| crystal | case | theory | remark | result |
|---|---|---|---|---|
| hydroxylated wurtzite ZnO(0001), with 5.6 bridging OH per nm² | surface Zn atom (bonded to 4 O; 1.3 Å below the adsorbate-free surface's top heavy atom; Zn-O 1.95 to 2.11 Å; one of 2 alike) beside the adsorbed product of the step O-H* + O-GaMe2* → (O)2GaMe* + CH4 (earlier: GaMe3 binds at O-H and loses Me as CH4), coverage 0.92 per nm² | PBEsol ΔSCF on r²SCAN+rVV10 geometries | its lab check passed, but had no case like this; the slab has an unscreened polarization field; the slab's own field lowers the top's lines by roughly 0.2 eV against the substrate's; its calibration, in a metal, may not carry over; the product may have lower forms | core-level Zn 2p3/2 binding energy (from the vacuum level of the adsorbate-free surface, calibrated to one measured line) 1024.59 eV |
| bare Cu(100) | Zn atom (in C2H5Zn; bonded to C, and to 4 Cu of the surface) of the adsorbed product of the step ZnEt2 → ZnEt* + Et*, coverage 0.99 per nm² | RPBE ΔSCF on r²SCAN+rVV10 geometries | its lab check passed, but had no case like this; its calibration, in a metal, may not carry over; the product may have lower forms | core-level Zn 2p3/2 binding energy (from the Fermi level, calibrated to one measured line) 1021.18 eV |